transition-state theory on HSE06-D3(BJ)//r²SCAN+rVV10 with a ωB97M-V cluster correction run on α-cristobalite SiO2(101) surface with 4.9 single silanol groups/nm², reaction O-WCl5* + H2O → O-WCl4(OH)* + HCl (co-reactant's ligand exchange; following O-H* + WCl6 → O-WCl5* + HCl; the grafted W is bonded to one O of the surface), in-plane supercell area of 1.63 nm² (remark: r2SCAN+rVV10 missed its lab check on barriers) finished: log_10 k(300 °C) for barrier crossing by the adsorbed reactant (k in s⁻¹) = 1.2, log_10 k(400 °C) for barrier crossing by the adsorbed reactant (k in s⁻¹) = 2.8
PBEsol on HSE06 geometries run on monoclinic HfO2 [P21/c], Al on Hf's site next to Ta on Hf's site, charge -1, spin 1/2, about C1 symmetry, nucleus: Hf with 7 O at 2.03 to 2.25 Å, 3.38 Å from the atom with the most spin finished: Voronoi atomic spin population ρ = 0.008 electrons